At the r2SCAN-D4/SMD//B3LYP-D4 with no outer waters level, the aqueous conversion of [Co(C3H4N2)2(OH)(H2O)3]⁺ (octahedral, quartet, ligand bound by 2 ring N, protonated at ring N ×2) to [Co(C3H3N2)(C3H4N2)(H2O)4]⁺ (octahedral, quartet, ligand bound by 2 ring N, protonated at ring N) (balanced by liquid water; ligand, in any protonation state: pyrazole) (remark: not checked against measurements) shows a ΔG°(25 °C) of -1.2 kJ/mol.
According to DFT-r2SCAN, HfC (Fm-3m) (in tension along [100], other stresses relaxed) (remark: past the first instability in r2SCAN) has a true stress at 25% elongation of 33.5 GPa.
At the r2SCAN on HSE06 geometries level, Be on Si's site next to Ge on Si's site in 4H-SiC (P63mc) (4H polytype, charge -1, spin 1/2, on the hexagonal site of Si and the hexagonal site of Si, about C1 symmetry) shows a total beryllium spin population of 0.05 electrons, a total carbon spin population of 0.92 electrons, a total germanium spin population of 0.01 electrons and a total silicon spin population of 0.03 electrons.
At the optB88-vdW//rev-vdW-DF2 level, the TiCl3 adsorbate on the Si/Ti-terminated Ti5Si3(0001) facet (remark: the same calculation in rev-vdW-DF2 missed its lab check; the program warned about an electronic state) shows an energy of adsorption (negative = exothermic) of -4.25 eV and a reaction energy of formation from solid titanium, gaseous HCl and gaseous H2 of -7.16 eV.
At the transition-state theory with Eckart tunneling on r2SCAN-D4//ωB97X-D3(BJ) level, the gas-phase reaction HfCp2Cl2 + SiH(OSiH3)3 → HfHCpCl2 + Si(OSiH3)3(cyclo[CHCHCHCHCH]) (second reactant: a molecular model of a hydride; surface modeled: silica) (remark: not checked against measurements) shows a decadic logarithm of the reaction rate constant in cm³ per molecule per second at 100 °C in the high-pressure limit of -38.6, a decadic logarithm of the reaction rate constant in cm³ per molecule per second at 200 °C in the high-pressure limit of -34.0, a decadic logarithm of the reaction rate constant in cm³ per molecule per second at 300 °C in the high-pressure limit of -31.0 and a decadic logarithm of the reaction rate constant in cm³ per molecule per second at 400 °C in the high-pressure limit of -28.8.
At the r2SCAN+rVV10//rev-vdW-DF2 level, the reaction AlH2(N(CH3)3)* → AlH2* + N(CH3)3* on Al/Cu-terminated η2-CuAl(001) (axes b < c < a) (remark: the same calculation in rev-vdW-DF2 missed its lab check) shows an ETS − EIS, with the adsorbed reactant as initial state of 0.96 eV.
According to r2SCAN on HSE06 geometries, an yttrium-for-zirconium substitution (Y_Zr) in ordered Hf0.5Zr0.5O2 (#7) (polar orthorhombic phase, Hf and Zr in alternate (001) planes, charge +1, spin 1, about C1 symmetry, nucleus: O with 2 Hf at 2.11 to 2.15 Å, 1 O at 2.34 Å and 1 Y at 2.39 Å, 2.95 Å from the atom with the most spin) (remark: a lower, rearranged state exists; in a test radical the isotropic part was over 25% off the all-electron value) has an isotropic ¹⁷O HFCC of -39.1 MHz and an anisotropic ¹⁷O hyperfine coupling constant b (A∥ = a + 2b) of -42.9 MHz.
At the DFT-r2SCAN level, a Si dangling bond (backed by three O) with added SH near the interface of SiO2 on Si(110) (z = 4.3 Å into amorphous SiO2, with z = 0 at interface 2) (remark: one site in one model; shallow levels aren't counted; a lower structure may be missing) shows a charge state stable for all Fermi levels in the Si band gap of 0.00 e.
According to RPBE//rev-vdW-DF2, N2O* → N2* + O* on Ru(0001) with 2.9 trimethylenemethane units per nm² preadsorbed (1.02 nm² cell, tmm: trimethylenemethane) (remark: the saddle has no imaginary mode on a rigid slab; the saddle is mainly another motion than the bond's breaking; the reactant is unbound in this method, so this means little) has an ETS − EIS, with the adsorbed reactant as initial state of 0.12 eV.
According to r2SCAN+rVV10, the reaction TiCl4 → TiCl3* + Cl* (dissociative adsorption) on bare TiN(100) surface (surface supercell of 1.16 nm²) (remark: a structure isn't fully relaxed) has a QTAIM (Bader) charge of the reacting Cl atom at the transition state of -0.72 e.
At the harmonic transition-state theory on optB88-vdW//rev-vdW-DF2 level, the reaction Co(iPr-amd)2* → Co(CH3CH(CH3)NC(CH3)NC(CH3)CH3)(iPr-amd)* + H* on Co/Si-terminated CoSi(100) precovered with 5.1 Cl per nm² (1.56 nm² cell, iPr-amd: N,N'-diisopropylacetamidinate) (remark: the same calculation in rev-vdW-DF2 missed its lab check on clean surfaces' barriers; any barrier to entering the layer is left out; may be too fast, as any rise to the separated fragments isn't counted) shows a log10 of the reactive sticking probability at 300 °C, assuming no blocking by the layer of 0.0.
According to PBEsol on HSE06 geometries, a rhenium-for-zinc substitution (Re_Zn) in zinc(II) oxide (charge +3, spin 1, about C3v symmetry, nucleus: Re with 5 O at 1.86 to 2.10 Å, part of the defect and with the most spin) (remark: transition-metal guests' couplings missed their lab check; the orbital term is left out, and may be large) has an anisotropic ¹⁸⁷Re hyperfine constant b (A∥ = a + 2b) of 105 MHz.
At the PBEsol (partly with r2SCAN force constants) + T-matrix and Boltzmann transport level, a chromium-for-gallium substitution (Cr_Ga) in corundum-type gallia (neutral charge state, spin moment 3 μB, defect density 1×10²⁰ cm⁻³, orientationally averaged) (remark: the same calculation in r2SCAN missed its lab check; leaves out scattering by the defect's spin or reorientation) shows a lattice thermal conductivity at 300 K with defect scattering from the mass difference only of 15.2 W/mK and a lattice thermal conductivity at 300 K with defect scattering from force-constant changes only of 15.0 W/mK.
At the B3LYP-D4/C-PCM level, the cleavage by HF in water of the Si-O bond linking Si(OH)3 and OSi(CH3)3 in a cluster model of a silylated oxide or low-k film (3 additional explicit H₂O, etchant at 1 mol L⁻¹, associative reaction path) (remark: this method missed its lab check) shows a Gibbs free energy increase at 25 °C between the two points that define the ωB97M-V barrier of 72.1 kJ/mol.
According to DD-r2SCAN, the silver-sodium pair (Ag_Zn–Na_Zn) in zinc blende ZnS (most favourable atomic arrangement for each defect charge) (remark: not checked against measurements) has a defect relaxation volume in charge state -1 at EF = E_VBM of 18.2 Å^3, a defect relaxation volume in charge state -1 at EF = E_CBM of 8.4 Å^3, a biaxial strain coefficient of the defect formation energy ((001) plane, tensile positive), lowest value over all orientations, charge state -1, Fermi energy at the valence-band edge of -89 meV/%, an upper bound over defect orientations of the formation energy change per unit tensile biaxial strain in the (001) plane, charge -1, Fermi level at VBM of -41 meV/%, a strain derivative of the defect formation energy for uniaxial stress along [110] (tensile strain positive), charge state -1, EF at the VBM, minimum over defect orientations of -54 meV/% and a formation energy change per unit tensile strain under [110] uniaxial stress, highest value over orientations, q = -1, EF at the valence band maximum of 5 meV/%.
At the DFT-HSE06 level, ruthenium interstitial migration in hafnon (hafnium orthosilicate) (path: the lowest for long-range travel along one line, charge +1) (remark: a change of spin could lower the barrier; not checked against measurements) shows an E_mig of 1.38 eV and a volume of migration, defined as +∂Em/∂p of 2.1 Å^3.